With LDA, we obtain for the V<sub>Al</sub><sup>×</sup> defect in Cu<sub>2</sub>InAlS<sub>2</sub>Se<sub>2</sub> [#5] (32-atom cell, μ<sub>i</sub> = μ<sub>i</sub>(pure element)) (remark: doubtful: it includes the strain energy of another functional's geometry) a formation enthalpy of 3.79 eV.